DFT results

CH3 on Ru(10-15) precovered with C10H14 (p-cymene) at 0.6 per nm² (1.69 nm² cell, cymene: p-cymene) was studied in rev-vdW-DF2 (remark: the search may have missed a lower arrangement of the layer), where its shortest bond from adsorbate C to surface Ru equals 2.13 Å and its longest C-H bond length within the adsorbate equals 1.15 Å.